Calculated properties

Within r2SCAN, an O atom (bonded to 2 Ga and 1 Zn; 3.11 Å from the defect) at interstitial H (charge -1; as a hydroxyl; nearest metals Ga at 2.4 Å, Zn at 2.5 Å, Ga at 2.5 Å, Zn at 2.7 Å and Zn at 2.8 Å) in amorphous phase of InGaZnO4 (3 K/ps quench) (remark: not checked against measurements; a learned potential made the glass; it may ionize in a larger cell; metals trap two of the electrons, and in HSE06 such forms are almost never as stable as charge +1; includes a lasting rearrangement of the glass; without the cell's charged background, about 0.2 eV higher per unit of positive charge; with the core hole its sign may differ) is found to have an O 1s binding energy shift without final-state effects, relative to the O average in the defect-free film of 0.65 eV and an initial-state oxygen 1s core-electron binding energy minus that of the same atom without the defect of 0.15 eV.